transition-state theory on rev-vdW-DF2//r2SCAN+rVV10 run on a-HfO2 slab with 6.7 surface OH per nm², reaction O-H* + Hf(NMe2)4 → O-Hf(NMe2)3* + HNMe2 (Hf(NMe2)4 = tetrakis(dimethylamido)hafnium) at a full inhibitor layer of FC6H4NH2 (bound by FC6H4NH2 + OH* → C6H5NF* + H2O; 3.3 per nm²), A = 1.19 nm², P = 10 Pa (remark: not checked against measurements; a surface atom is drawn up, over an unknown barrier; from a constrained structure, not a true saddle; one patch of a glass that a learned potential made; the inhibitors move aside, over an unknown barrier; with estimated vibrations) finished: Arrhenius activation energy of the reaction from the adsorbed state at 250 °C = 1.32 eV, log10 of the rate constant from the adsorbed state in s⁻¹ at 250 °C = -2.8, log10 of the back-reaction rate constant in s⁻¹ at 250 °C = 9.9, decadic logarithm of the reaction probability per incident molecule at 250 °C = -15.8
transition-state theory on optB88-vdW//r2SCAN+rVV10 run on clean (100) surface of TiN, H2 adsorbed on a full inhibitor layer of 1,2,4-triazole (bound by triazole → C2H2N3* + ½ H2; 5.6 per nm²), A = 1.78 nm², P = 10 Pa (remark: r2SCAN+rVV10 missed its lab check on layers' densities and losses) finished: log10 θ_mol,eq (fractional, non-reactive) at 250 °C = -7.7
transition-state theory on rev-vdW-DF2//r2SCAN+rVV10 run on pristine Cu(111), reaction Hf(NMe2)4 → C8H23HfN4* + H* (by C-H scission; Hf(NMe2)4 = tetrakis(dimethylamido)hafnium) at a full inhibitor layer of butanoic acid (bound by nPrCOOH → C4H7O2* + ½ H2; 6.1 per nm²), less one molecule per cell,, A = 1.48 nm², P = 10 Pa (remark: not checked against measurements; a product has no bond to the surface, and might desorb; an unconfirmed saddle; assumes that the H is carried off; the inhibitors move aside, over an unknown barrier; with estimated vibrations) finished: base-10 logarithm of the per-site net rate in s⁻¹ at 150 °C, assuming no competing reactions = -30.4, base-10 logarithm of the per-site net rate in s⁻¹ at 250 °C, assuming no competing reactions = -25.6, base-10 logarithm of the per-site net rate in s⁻¹ at 350 °C, assuming no competing reactions = -22.3
HSE06-D3(BJ)//r2SCAN+rVV10 run on methylated amorphous SiO2 (a model of SiOCH), with 2.8 Si-CH3 and 1.4 OH per nm², reaction O-[C3H9Si]* + Cu(hfac)2 → O-Cu(hfac)* + [C3H9Si]hfac (Cu(hfac)2 = bis(hexafluoroacetylacetonato)copper) at a full inhibitor layer of (dimethylamino)trimethylsilane (bound by SiMe3(NMe2) + H* → SiC3H9* + C2H7N; 0.7 per nm²), 1.45 nm² cell (remark: not checked against measurements; an unconfirmed saddle; one patch of a glass that a learned potential made; the slab may have a lower form) finished: ΔE_TS (vs. separated reactants) = 1.24 eV
rev-vdW-DF2//r2SCAN+rVV10 run on bare Ru(0001), reaction Hf(NMe2)4 → C8H23HfN4* + H* (by C-H scission; Hf(NMe2)4 = tetrakis(dimethylamido)hafnium) at a full inhibitor layer of diethyl disulfide (bound by Et2S2 → 2 C2H5S*; 2.5 per nm²), 1.57 nm² cell (remark: not checked against measurements; the inhibitors move aside, over an unknown barrier) finished: ΔE_TS (vs. separated reactants) = 0.69 eV, transition-state energy relative to the adsorbed state = 1.28 eV, E_TS(inhibited) − E_TS(uninhibited), each at its best site = 3.53 eV, E(adsorbed products) − E(separated reactants) = 0.48 eV
transition-state theory on optB88-vdW//r2SCAN+rVV10 run on (110)-oriented W with a (2×1) superstructure of O in threefold hollows (one O per two surface W atoms), reaction RuCp2 → C10H9Ru* + H* (by C-H scission, on the surface's metal atoms; RuCp2 = bis(cyclopentadienyl)ruthenium), A = 1.13 nm², P = 10 Pa (remark: r2SCAN+rVV10 missed its lab check on sticking probabilities; assumes that the H is carried off) finished: base-10 logarithm of the per-site net rate in s⁻¹ at 150 °C, assuming no competing reactions = 0.7, base-10 logarithm of the per-site net rate in s⁻¹ at 250 °C, assuming no competing reactions = 0.6, base-10 logarithm of the per-site net rate in s⁻¹ at 350 °C, assuming no competing reactions = 0.5, base-10 logarithm of the per-site net rate in s⁻¹ at 450 °C, assuming no competing reactions = 0.5